Calculations on a defect pair of Hf-site Ta and Hf-site Mg in baddeleyite-type hafnium oxide (in its lowest form at each charge) with HSE06 (remark: not checked against measurements) yield a relaxation volume (charge -1, Fermi level at the valence band top) of -3.5 Å³, a relaxation volume (charge -1, Fermi level at the conduction band bottom) of -3.6 Å³, a slope of the formation energy with tensile biaxial strain in the (001) plane (charge -1, Fermi level at the valence band top) of 48 meV/% and a slope of the formation energy with tensile strain under uniaxial stress along [100] (charge -1, Fermi level at the valence band top) of -19 meV/%.
Calculations on a defect pair of N-site S and Al-site Ca in aluminum nitride (AlN) (in its lowest form at each charge) with r2SCAN (remark: not checked against measurements) yield a relaxation volume (charge 0) of 24.1 Å³, a slope of the formation energy with tensile biaxial strain in the (001) plane (charge 0) of -581 meV/% and a slope of the formation energy with tensile strain under uniaxial stress along [100] (charge 0) of -207 meV/%.
Calculations on a defect pair of Al-site Mg and O-site C in α-alumina (in its lowest form at each charge) with r2SCAN (remark: not checked against measurements) yield a relaxation volume (charge 0) of 9.4 Å³.
Calculations on a defect pair of Ga-site Mg and Ga-site Cd in gallium nitride (GaN) (in its lowest form at each charge) with r2SCAN (remark: not checked against measurements) yield a relaxation volume (charge -1, Fermi level at the valence band top) of 11.2 Å³, a relaxation volume (charge -1, Fermi level at the conduction band bottom) of 5.5 Å³, a slope of the formation energy with tensile biaxial strain in the (001) plane (charge -1, Fermi level at the valence band top) of -222 meV/% and a slope of the formation energy with tensile strain under uniaxial stress along [100] (charge -1, Fermi level at the valence band top) of -75 meV/%.